r2SCAN+U run on MgV4O9 in #85 finished: formation energy from the elements = -2.52 eV/atom
rev-vdW-DF2 run on BeBCN3 in #1 finished: formation energy from the elements = -0.86 eV/atom
HSE06 run on Ba2GaNbN4 in #36 finished: formation energy from the elements = -0.89 eV/atom
r2SCAN+U run on α-vanadium(IV) oxide sulfate finished: formation energy from the elements = -1.91 eV/atom; vs experiment: VO(SO4) (phase not stated): formation enthalpy = -1.938 eV/atom (298 K)
HSE06 run on MgZnGeO4 in #74 finished: formation energy from the elements = -2.01 eV/atom
r2SCAN run on NaSrCa2Nb4O12 in #6 finished: formation energy from the elements = -3.00 eV/atom
HSE06+D3 run on AgMg2AlS4 in Pmn21 finished: formation energy from the elements = -1.25 eV/atom
r2SCAN+rVV10 run on BaSrO2 in #227 finished: formation energy from the elements = -2.92 eV/atom